{"formula": "Pt2Al", "sg": "Pmma", "case": "+3% biaxial strain in the (001) plane", "xc": "HSE12s", "density of states within about 0.4 eV of the Fermi level [states/eV per atom]": 0.195}
{"formula": "FeCoPd4Ni10", "sg": "C2/m", "xc": "DFT-r2SCAN", "density of states within about 0.4 eV of the Fermi level [states/eV per atom]": 0.980, "spin polarisation near the Fermi level [%]": -66.65, "largest spin moment on one atom [μB]": 3.118}
{"formula": "Zr8Co3Cu", "sg": "C222", "case": "(010)-plane biaxial strain: +1%, cell clamped out of plane", "xc": "vdW-DF2", "density of states within about 0.4 eV of the Fermi level [states/eV per atom]": 1.391, "energy relative to the unstrained cell [meV/atom]": 2.606, "mean in-plane stress, positive in tension [GPa]": 2.076}
{"formula": "HfZrSbAs", "sg": "P63mc", "xc": "MS2", "density of states within about 0.4 eV of the Fermi level [states/eV per atom]": 0.287}
{"formula": "Mn3Co2PtIr2", "sg": "Fmm2", "xc": "DFT-r2SCAN", "remark": "not the ground state; doubtful: the cells may be in different spin or electronic states, so their differences needn't come from the stated change", "density of states within about 0.4 eV of the Fermi level [states/eV per atom]": 0.715, "largest spin moment on one atom [μB]": 3.830}
{"formula": "NbSe2", "sg": "Pa-3", "xc": "r²SCAN+D3(BJ)", "density of states within about 0.4 eV of the Fermi level [states/eV per atom]": 1.047, "shear modulus (Hill average) [GPa]": 34.78, "Young's modulus (Hill average) [GPa]": 94.27, "energy relative to the octahedral (1T) structure [meV/atom]": 409.9, "Poisson's ratio (Hill average)": 0.355, "longitudinal speed of sound in a polycrystal [km/s]": 4.892}
{"formula": "Zr2Pt2Se5Te3", "sg": "P3m1", "xc": "rev-vdW-DF2", "density of states within about 0.4 eV of the Fermi level [states/eV per atom]": 0.341}
{"formula": "SnSi6C3Ge4", "sg": "Imm2", "xc": "DFT (LDA)", "density of states within about 0.4 eV of the Fermi level [states/eV per atom]": 0.132}
{"formula": "MnFe11Co4Pd2Ni2", "sg": "I4mm", "case": "on the lattice of MnFe11Pt4Pd2Ni2", "xc": "DFT-r2SCAN", "density of states within about 0.4 eV of the Fermi level [states/eV per atom]": 0.628, "spin polarisation near the Fermi level [%]": -56.31, "largest spin moment on one atom [μB]": 3.607}
{"formula": "VNiGe", "sg": "Pnma", "xc": "DFT (LDA)", "density of states within about 0.4 eV of the Fermi level [states/eV per atom]": 0.818}
{"formula": "Ge2SSe3", "sg": "P-1", "xc": "rev-vdW-DF2", "density of states within about 0.4 eV of the Fermi level [states/eV per atom]": 0.417}
{"formula": "Ta4VW", "sg": "P4mm", "xc": "DFT-PBEsol", "density of states within about 0.4 eV of the Fermi level [states/eV per atom]": 1.216}
{"formula": "Pt3AuSn8", "sg": "R-3", "case": "at 6 GPa", "xc": "mBEEF", "density of states within about 0.4 eV of the Fermi level [states/eV per atom]": 0.461}
{"formula": "Zr3NbAl2C2", "sg": "P-3m1", "case": "P-3m1 order with 17% unlike pairs", "xc": "DFT-PBEsol", "density of states within about 0.4 eV of the Fermi level [states/eV per atom]": 0.405, "energy relative to the P3m1 order [meV/atom]": -0.048}
{"formula": "TaSi5C6", "sg": "P-4m2", "xc": "DFT (LDA)", "density of states within about 0.4 eV of the Fermi level [states/eV per atom]": 0.204}
{"formula": "Ge10Sn3SiC2", "sg": "Cm", "case": "+3.6% [010] uniaxial strain", "xc": "DFT-r2SCAN", "density of states within about 0.4 eV of the Fermi level [states/eV per atom]": 0.155, "energy relative to the unstrained cell [meV/atom]": 9.316, "uniaxial stress, positive in tension [GPa]": 3.822}
{"formula": "LuGeTe4", "sg": "Cmc2_1", "case": "at 1.5 GPa", "xc": "rev-vdW-DF2", "density of states within about 0.4 eV of the Fermi level [states/eV per atom]": 0.423}
{"formula": "Zr6O3N", "sg": "R32", "case": "ordered, space group R32, 50% unlike pairs", "xc": "DFT-r2SCAN", "density of states within about 0.4 eV of the Fermi level [states/eV per atom]": 0.376, "energy relative to the R3 order [meV/atom]": 4.390}
{"formula": "Pt10GaPb", "sg": "Pmmm", "xc": "HISS", "density of states within about 0.4 eV of the Fermi level [states/eV per atom]": 0.530}
{"formula": "TaNiTe5", "sg": "Cmcm", "xc": "DFT-HSE06", "remark": "doubtful", "density of states within about 0.4 eV of the Fermi level [states/eV per atom]": 0.238}
{"formula": "AlB5N3As3", "sg": "Amm2", "xc": "rev-vdW-DF2", "density of states within about 0.4 eV of the Fermi level [states/eV per atom]": 0.220}
{"formula": "Fe2Pt3Pd7", "sg": "C2/m", "case": "lattice parameters set to Fe2Pt3Ni7 values", "xc": "r²SCAN+rVV10", "density of states within about 0.4 eV of the Fermi level [states/eV per atom]": 0.696, "spin polarisation near the Fermi level [%]": -23.91, "largest spin moment on one atom [μB]": 3.328}
{"formula": "CrAl3", "sg": "I4/mmm", "xc": "mBEEF", "density of states within about 0.4 eV of the Fermi level [states/eV per atom]": 0.296, "largest spin moment on one atom [μB]": 2.979}
{"formula": "Y2Pt10In3Ga", "sg": "Amm2", "case": "lattice parameters set to Y2Pt10Al3Ga values", "xc": "SCAN+rVV10", "density of states within about 0.4 eV of the Fermi level [states/eV per atom]": 0.267}